First-principles data

Task: estimate the r2SCAN result for trigonal TiGeSi2O8 [P3, no. 143].
Answer: mass density 2.382 g cm⁻³, avg. NN distance rNN 1.640 Å, cell parameter a 5.206 Å, c-axis length 9.049 Å and ⟨d⟩ from the Ti site to its 4 NNs 1.803 Å

Task: estimate the rev-vdW-DF2 result for As2SO2 [C2] (+1.5% biaxial strain in the (001) plane).
Answer: CBM effective mass 0.77 mₑ

Task: estimate the r2SCAN+D3(BJ) result for rhombohedral AsTe2 [R-3m, no. 166].
Answer: mass density 6.653 g cm⁻³, avg. NN distance rNN 2.871 Å, cell parameter a 3.948 Å and ⟨d⟩ from the Te site to its 3 NNs 2.871 Å

Task: estimate the r2SCAN result for tetragonal NaCu2SbS4 [I-42m, no. 121] (on the lattice of AgCu2SbS4).
Answer: theoretical minimum direct band gap 0.532 eV